Calculated properties

| crystal | symmetry | case | experiment | theory | result |
|---|---|---|---|---|---|
| HgAl4As4S | R3m | temperature: 300 | - | Boltzmann equation in PET-MAD, on a structure that the potential relaxed and DFT didn't | relative coherence contribution to the lattice thermal conductivity at room temperature (BTE, machine-learned potential) 1.00 %; four-phonon scattering rate normalized to the total rate for heat-carrying phonons at room temperature (BTE with MLP force constants) 15.0 %; phonon mean free path at which the normalized cumulative κL reaches 0.5 (BTE with an MLFF, T = 300 K) 37.1 nm; lattice thermal conductivity along the a axis at room temperature from the Boltzmann transport equation with a machine learning interatomic potential 12.57 W m⁻¹ K⁻¹; lattice thermal conductivity κb at room temperature from BTE calculations with an ML potential 12.57 W m⁻¹ K⁻¹; c-axis κ_lat at room temperature from Boltzmann transport with a machine-learned force field 2.12 W m⁻¹ K⁻¹ |
| CePd5Ag2 | I4/mmm | - | - | r2SCAN+rVV10 | V/N 16.5 Å3/atom |
| Y2CuGe3 | P6/mmm | (11-21) slab | - | r2SCAN+rVV10 | surface formation energy 1.23 J/m^2 |
| scheelite-type PrAsO4 | - | (1 1 4) slab | - | r2SCAN meta-GGA | surface formation energy 1.10 J/m^2 |
| Mn3Fe | P4/mmm | - | - | r2SCAN meta-GGA | V/N 13.1 Å3/atom |
| Sc4MgIn3 | I4/mmm | (1 1 0) slab | - | r2SCAN+rVV10 | surface formation energy 1.33 J/m^2 |
| K4MgF6 | R-3c | - | - | r2SCAN+rVV10 | shear modulus 23 GPa; Young's modulus of elasticity 57 GPa |
| orthorhombic Sr2Ge | Pnma | - | - | G0W0 from r2SCAN | n-type Fermi surface complexity factor Nv*K* from G0W0 1.4; assured Fermi surface complexity factor for electrons from G0W0 1.4; assured conduction-band density of states effective mass in the G0W0 approximation 0.37 m0 |
| Ti5VC5 | C2/m | - | - | r2SCAN meta-GGA | shear modulus 163 GPa; Young's modulus of elasticity 397 GPa |
| Ba4ZrTi3O12 | I4mm | - | - | HSE06 hybrid DFT | heat of formation -3.27 eV atom⁻¹ |
| CuMo2O7 | P2/c | - | - | r2SCAN+U | heat of formation -1.64 eV atom⁻¹ |
| Tc3Ru | Pm-3m | - | - | r2SCAN meta-GGA | shear modulus 166 GPa; Young's modulus of elasticity 425 GPa |
| LaPr3Al4O12 | R32 | - | - | r2SCAN meta-GGA | shear modulus 119 GPa; Young's modulus of elasticity 299 GPa |
| AgZn2InSe4 | I-42m | - | - | strained cells' stresses (r2SCAN) | longitudinal elastic constant supplied to AMSET 85 GPa |
| PbLu2S4 | Pnma | - | - | r2SCAN+rVV10 | vertical energy gap from the conduction band edge to the next band up 0.02 eV; minimum energy spacing between the highest and second-highest valence bands near the band edge 0.00 eV; mh* along the lightest direction 0.80 m0; hole effective mass in the heaviest direction 2.41 m0; absolute VBM offset between spin channels 0.00 eV; splitting between the top two valence bands at the VBM 0.04 eV |
| Li3NbS4 | P-43m | - | - | HSE06 hybrid DFT | V/N 28.1 Å3/atom |
| ordered GaAs0.25P0.75 | P-43m | (1 0 0) slab | - | r2SCAN meta-GGA | surface formation energy 1.15 J/m^2 |
| orpiment (As2S3) | P21/c | - | - | r2SCAN+rVV10, at 300 K | DOS effective mass of electrons mde 3.64 m0; hole density-of-states effective mass 2.06 m0 |
| Ga2BiSb | I-42d | - | - | DFT (PBEsol) | crystallographic density Dx 6.49 g/cm3; decomposition energy ΔEd (compound minus competing phases) 30 meV per atom; density of states at the Fermi energy 0.03 per eV per atom |
| zinc-blende CdS | F-43m | - | CdS (P63mc): bulk modulus = 61.5 GPa | r2SCAN, Reuss's bound at 300 K | bulk modulus (Reuss bound) at room temperature calculated with r²SCAN 59.4 GPa |
| Ba4ZnO | Cmcm | - | - | r2SCAN, with independent particles | film extinction coefficient at 365 nm 1.00; thin-film refractive index (n) at λ = 365 nm 1.21 |
| Mg5CdO6 | P-3m1 | temperature: 300 | - | r2SCAN meta-GGA | c-axis phonon thermal conductivity κph at room temperature (Boltzmann transport equation, r²SCAN meta-GGA) 6.87 W m⁻¹ K⁻¹ |
| Mn6Ga2C | P4/mmm | - | - | r2SCAN meta-GGA | V/N 13.3 Å3/atom |
| AuCu3-type YIn3 | - | (1 1 0) slab | - | r2SCAN meta-GGA | surface formation energy 0.85 J/m^2 |